First-principles data

1. zinc-blende SiGe, (110) facet, 9.9 Å film with H-terminated surfaces: LAK (remark: doubtful: it includes the strain energy of another functional's geometry) surface formation energy with respect to the bulk and H2 molecules 0.135 J/m^2